CaSnGe2Se4 (space group P-4m2) was studied in r2SCAN+rVV10, where its density equals 5.18 g/cm³, its energy above competing phases equals 70 meV/atom, its cohesive energy equals 3.82 eV/atom and its states at Fermi level equals 0.00 per eV per atom.
Within DFT (r2SCAN), ScAsS₃ (space group #11) is found to have a density of 3.22 g/cm³, an energy above competing phases of 55 meV/atom and a cohesive energy of 4.26 eV/atom.
ZnLa₂CsTe₄I (space group #140) was studied in DFT (r2SCAN), where its density equals 5.73 g/cm³, its energy above competing phases equals 83 meV/atom and its cohesive energy equals 3.75 eV/atom.
Within DFT (r2SCAN), GdFeNiCu (space group R3m) is found to have a density of 9.00 g/cm³, an energy above competing phases of 82 meV/atom, a cohesive energy of 4.43 eV/atom and a states at Fermi level of 0.79 per eV per atom.